DFT results

At the DFT-r2SCAN level, ZrMgN2 (space group No. 166) shows an atomic volume of 11.4 Å³ per atom.